Calculations on monoclinic PbZrCl6 in C2/m with r2SCAN+rVV10 yield a hole density of states mass of 2.1 m_e, an effective density of valence states at 300 K of 7.5e+19 per cm³ and a distance to the next valence band of 0.40 eV.
Calculations on C6H8O4Zn in P-1 with r2SCAN+rVV10 yield a hole density of states mass of 5.0 m_e, an effective density of valence states at 300 K of 2.8e+20 per cm³ and a distance to the next valence band of 0.09 eV.
Calculations on triclinic AgBr7 in P-1 with r2SCAN+rVV10 yield a hole density of states mass of 4.5 m_e, an effective density of valence states at 300 K of 2.4e+20 per cm³ and a distance to the next valence band of 0.04 eV.
Calculations on monoclinic KGeF3 in P2_1/m with r2SCAN+rVV10 yield a hole density of states mass of 3.8 m_e, an effective density of valence states at 300 K of 1.8e+20 per cm³ and a distance to the next valence band of 1.01 eV.
Calculations on monoclinic NiMn5Cl12 in C2/m with r2SCAN+U+rVV10 yield a hole density of states mass of 3.7 m_e, an effective density of valence states at 300 K of 1.8e+20 per cm³, a distance to the next valence band of its spin of 0.00 eV and a distance to the valence top of the other spin of 0.28 eV.
Calculations on monoclinic KMo2O2F9 in P2/c with r2SCAN+rVV10 yield a hole density of states mass of 11 m_e, an effective density of valence states at 300 K of 8.9e+20 per cm³ and a distance to the next valence band of 0.00 eV.
With r2SCAN+rVV10, we obtain for monoclinic C3H5N4NaO6 in P2_1/c a hole density of states mass of 6.4 m_e, an effective density of valence states at 300 K of 4.1e+20 per cm³ and a distance to the next valence band of 0.00 eV.
With r2SCAN+rVV10, we obtain for monoclinic Tl2HgI2F2 in C2/m a hole density of states mass of 3.4 m_e, an effective density of valence states at 300 K of 1.6e+20 per cm³ and a distance to the next valence band of 0.05 eV.
With r2SCAN+rVV10, we obtain for C16H18Cs2N4O12V2 in P-1 a hole density of states mass of 6.9 m_e, an effective density of valence states at 300 K of 4.6e+20 per cm³ and a distance to the next valence band of 0.12 eV.
Calculations on PdF2 in P21/c with r2SCAN+rVV10 yield a hole density of states mass of 3.4 m_e, an effective density of valence states at 300 K of 1.6e+20 per cm³ and a distance to the next valence band of 0.09 eV.
Calculations on monoclinic TiTe5 in Cm with r2SCAN+rVV10 yield a hole density of states mass of 1.6 m_e, an effective density of valence states at 300 K of 4.8e+19 per cm³ and a distance to the next valence band of 0.25 eV.
With r2SCAN+U+rVV10, we obtain for monoclinic Cd5MnBr12 in C2/m a hole density of states mass of 9.1 m_e, an effective density of valence states at 300 K of 6.9e+20 per cm³ and a distance to the next valence band of its spin of 0.00 eV.
Calculations on orthorhombic SnSbF5 in Pbcm with r2SCAN+rVV10 yield a hole density of states mass of 4.5 m_e, an effective density of valence states at 300 K of 2.4e+20 per cm³ and a distance to the next valence band of 0.00 eV.
With r2SCAN+U+rVV10, we obtain for monoclinic NiCo2O6 in C2/m a hole density of states mass of 7.4 m_e, an effective density of valence states at 300 K of 5.1e+20 per cm³ and a distance to the next valence band of its spin of 0.06 eV.
With r2SCAN+rVV10, we obtain for monoclinic HoICl2 in C2/m a hole density of states mass of 11 m_e, an effective density of valence states at 300 K of 9.7e+20 per cm³ and a distance to the next valence band of 0.02 eV.
With r2SCAN+rVV10, we obtain for orthorhombic WMoTe4 in Cmm2 a hole density of states mass of 2.2 m_e, an effective density of valence states at 300 K of 8.1e+19 per cm³ and a distance to the next valence band of 0.26 eV.